Simulation summary

Task: estimate the DFT (r2SCAN) result for PbLaBi3Nb2O11Te (space group C2/m).
Answer: magnetization M 0.00 μ_B/atom

Q: What does DFT (r2SCAN) give for Mg2Ni9Ga8 (space group R-3m)?
A: The formation enthalpy is -0.39 eV/atom.

Task: estimate the DFT (r2SCAN) result for the Ca2PdO4(1 1 1) surface (space group Pbam).
Answer: surface formation energy 1.41 J/m²

Q: What does DFT (r2SCAN) give for ordered Sr4BeGe0.5Si2.5O14B2 (space group P2)?
A: The theoretical density is 3.96 g/cm^3, the E_compound − E_competing phases is 33 meV/atom and the cohesive energy of the solid is 6.24 eV/atom.

Q: What does r2SCAN+rVV10 give for NiNb8PTe8 (space group P422)?
A: The surface energy for the energetically favored orientation and termination is 0.10 J/m² and the Φ (lowest-energy face, lowest-energy termination) is 4.75 eV.

Q: What does hybrid DFT (HSE06) give for SrPbS2 (space group P4/mmm)?
A: The theoretical minimum direct band gap is 1.34 eV.

Q: What does r2SCAN+rVV10 give for the (110) surface of BiIn4Te3 (space group Pm-3m)?
A: The WF is 4.44 eV.

Task: estimate the an optimally tuned hybrid (PBE-based, with a spin-orbit correction) result for Ba2SrTe3 (space group Immm).
Answer: theoretical direct–fundamental bandgap difference (optimally tuned hybrid functional) 0.53 eV

Q: What does DFT (r2SCAN) give for CsRu2P2 (space group I4/mmm)?
A: The volume is 23.0 A^3/atom.

Task: estimate the hybrid DFT (HSE06) result for Sr2La3Nb3O14 (space group C2).
Answer: theoretical minimum direct band gap 4.82 eV, theoretical density 5.70 g/cm^3 and E_compound − E_competing phases 18 meV/atom

Task: estimate the r2SCAN+U result for SnW2O6 (space group P42/mnm).
Answer: theoretical density 9.06 g/cm^3 and E_compound − E_competing phases 8 meV/atom

Task: estimate the vdW-DF-cx result for MgSb2Te2Se2 (space group R-3m).
Answer: theoretical band gap 0.24 eV

Q: What does DFT (r2SCAN) give for Ag2Zn2ThSiO4(AsO4)2 (space group I41/acd) (temperature: 300)?
A: The τ_4ph⁻¹/τ_tot⁻¹ for heat-carrying modes (r2SCAN-BTE, T = 300 K) is 10.1 % and the phonon mean-free-path at a normalised accumulated thermal conductivity of 0.5 at room temperature (Peierls–Boltzmann equation, r²SCAN) is 16.9 nm.

Q: What does at 0 K, r2SCAN give for K2LiSi4As5Te2 (space group Cmc21)?
A: The largest component of the clamped Pockels tensor is 5.35 pm/V, the n³r^S in the optimum orientation is 125.7 pm/V and the maximum clamped n³r/ε (ε along the applied field) is 12.77 pm/V.

Q: What does DFT (r2SCAN) give for calcium-ferrite-type CaGa2O4 (space group Pnma)?
A: The formation enthalpy is -2.45 eV/atom.

Q: What does DFT (r2SCAN) give for Lu3GeS2 (space group Immm)?
A: The theoretical density is 8.75 g/cm^3, the E_compound − E_competing phases is -10 meV/atom, the cohesive energy of the solid is 5.59 eV/atom and the density of states at the Fermi level is 0.23 per eV per atom.

Q: What does DFT (r2SCAN) give for MnP-type NiSi (space group Pnma)?
A: The formation enthalpy is -0.47 eV/atom.
Experiment gives it a formation enthalpy of -0.442 eV/atom (298 K).

Task: estimate the r2SCAN+U result for La2NiHfO6 (space group P21/c).
Answer: K0 162 GPa

Task: estimate the r2SCAN+rVV10 result for TaOF2 (space group P4/mmm).
Answer: maximum local magnetic moment 0.35 μ_B, volume magnetization μ0M 0.00 T, unsigned degree of spin polarisation at EF 0.00 % and energy of the lowest non-ferromagnetic order relative to the ferromagnetic state -5 meV per magnetic atom

Q: What does DFT (r2SCAN) give for ordered Hf0.5Ti0.5NiGe (space group P-4m2)?
A: The formation enthalpy is -0.76 eV/atom.

Task: estimate the DFT (r2SCAN) result for AlC2P (space group P-4m2).
Answer: theoretical density 3.25 g/cm^3, E_compound − E_competing phases 341 meV/atom and cohesive energy of the solid 5.58 eV/atom

Q: What does phonons alone in r2SCAN, at 300 K give for DyCuZnGa2 (space group I4mm)?
A: The mean free path of conduction electrons at room temperature with the r2SCAN meta-GGA is 8.2 nm.

Task: estimate the r2SCAN+rVV10 result for Ba4InSb3O12 (space group I41/amd).
Answer: theoretical density 6.92 g/cm^3, E_compound − E_competing phases 13 meV/atom and cohesive energy of the solid 5.07 eV/atom

Task: estimate the DFT (r2SCAN) result for CuBe2AlTe4 (space group I-4).
Answer: theoretical density 5.16 g/cm^3 and cohesive energy of the solid 3.45 eV/atom